DFT results

The band of the O-H stretch of weakly hydrogen-bonded OH bonded to Si (the lower in wavenumber of 2 such; 2 modes per cell) at the reacting site before the step O-H* + HfBr4 → O-HfBr3* + HBr on hydroxylated α-cristobalite SiO2(101) (single silanols, 4.9 OH/nm²) (supercell cross-section 1.6 nm²) was studied in rev-vdW-DF2, where its mean bond length ⟨r⟩ of the stretching bonds equals 0.981 Å.

The complex formed by a Zn substitutional on Ga and interstitial H (Zn_Ga–H_i) in CuAu-I ordered In0.5Ga0.5As in P-4m2, #115 (ordered alloy, ground-state structure in each charge state) was studied in HSE06 (remark: not checked against measurements), where its algebraically smallest eigenvalue of P_ij, the elastic dipole tensor, in the 0 charge state (positive if the crystal expands) equals 3.5 eV, its P_2 (q = 0), elastic dipole tensor eigenvalue with P_1 ≤ P_2 ≤ P_3 (positive for expansion) equals 3.6 eV and its largest principal value of the elastic dipole tensor in charge state 0 (positive for lattice expansion) equals 6.9 eV.

CoSi2 in Fm-3m, #225 (fluorite lattice, pulled along [211], free to deform laterally and in shear) was studied in RPBE (remark: past the first instability in r2SCAN), where its tensile stress (true) at 22.5% extension equals 26.1 GPa, its tensile stress (true) at 25% extension equals 26.4 GPa, its tensile stress (true) at 26.2% extension equals 26.1 GPa and its tensile stress (true) at 27.5% extension equals 24.1 GPa.

MoO2(acac)2 on Mo(110) bearing 14.3 Al per square nanometre (1.75 nm² cell, acac: acetylacetonate) was studied in r2SCAN+rVV10//rev-vdW-DF2 (remark: the same calculation in rev-vdW-DF2 missed its lab check on clean surfaces), where its E_ad (negative = bound) equals -6.00 eV.